DFT results

Within DFT-r2SCAN, La3Mg3PtAu2 (space group P-62m) is found to have a shortest Mg–Pt bond length of 2.77 angstrom, a shortest Mg–Au bond length of 3.09 angstrom and a shortest La–Au bond length of 3.17 angstrom. Within DFT-r2SCAN, Mg3MnNi2 (space group Fd-3m) is found to have a ⟨V_Bader⟩(Mg) of 7.8 Å3, a ⟨V_Bader⟩(Mn) of 15.8 Å3 and a ⟨V_Bader⟩(Ni) of 27.5 Å3. Within DFT-r2SCAN, Li3Ag2Ge3 (space group Pn-3m) is found to have a Fermi-level DOS projected onto Ag 4d orbitals (per eV per Ag atom) of 0.066, a Fermi-level DOS projected onto Ge 4s orbitals (per eV per Ge atom) of 0.035 and a Fermi-level DOS projected onto Ge 4p orbitals (per eV per Ge atom) of 0.29. CaY2S4 (space group Fd-3m) was studied in r²SCAN with spin–orbit coupling, where its split-off energy Δ_so equals 0.088 eV, its spin splitting of the valence band equals 0.00 meV, its valence-band spin-splitting coefficient α equals 0.00 eV Å, its SOC-induced conduction-band spin splitting equals 0.00 meV and its CB spin-splitting coefficient α equals 0.00 eV Å. Within r²SCAN+rVV10, TaBS (space group #164) is found to have an optical absorption per unit volume of a small spherical particle in water between 400 and 700 nm of 12 μm²/μm³ and an optical absorption per unit volume of a small spherical particle in water between 700 and 1350 nm of 6.4 μm²/μm³. RbMgScBr6 (space group #163) was studied in r²SCAN+rVV10, where its magnitude of the Mg quadrupole coupling constant equals 0.251 MHz, its position of the highest-frequency peak in the magnesium NQR spectrum equals 0.075 MHz, its scandium electric field gradient (V_zz) equals -0.12 ×10²¹ V/m², its quadrupole asymmetry parameter for scandium equals 0.00, its magnitude of the Sc quadrupole coupling constant equals 0.638 MHz and its position of the highest-frequency peak in the scandium NQR spectrum equals 0.137 MHz. CrNbO4 (space group #60) was studied in r²SCAN+U, where its shortest Nb–O bond length equals 1.91 angstrom and its shortest Cr–O bond length equals 1.96 angstrom. Within DFT-r2SCAN, ordered ScMg1.5Zn1.5 (space group #160) is found to have a theoretical energy gap of 0.00 eV. Within DFT-r2SCAN, CaAgMgF6 (space group #102) is found to have a ⟨V_Bader⟩(Ag) of 15.4 Å3, a ⟨V_Bader⟩(Ca) of 11.7 Å3, a ⟨V_Bader⟩(Mg) of 4.6 Å3 and a ⟨V_Bader⟩(F) of 15.2 Å3. V2BC (space group Cmcm) was studied in DFT-r2SCAN, where its plasma energy equals 4.08 eV, its Fermi velocity v_F (rms) equals 3.45 ×10⁵ m/s, its figure of merit ρ_0λ equals 10.9 ×10⁻¹⁶ Ω m², its lowest plasma frequency ω_p equals 3.71 eV, its ω_p,max equals 4.27 eV and its ρ × λ (best axis) equals 9.94 ×10⁻¹⁶ Ω m². Within r²SCAN+rVV10, Sr2VS4 (space group #11) is found to have a ratio of bulk modulus to shear modulus of 2.23, a v_l of 4.25 km s⁻¹, a shear sound velocity of 2.25 km s⁻¹, an average sound speed v_avg of 2.52 km s⁻¹, a θ_D of 258 K and a minimum lattice thermal conductivity of 0.58 W/mK. Sc2Ru6BC (space group #225) was studied in DFT-r2SCAN, where its ⟨V_Bader⟩(Sc) equals 9.9 Å3, its ⟨V_Bader⟩(Ru) equals 17.0 Å3, its ⟨V_Bader⟩(B) equals 6.8 Å3 and its ⟨V_Bader⟩(C) equals 7.2 Å3.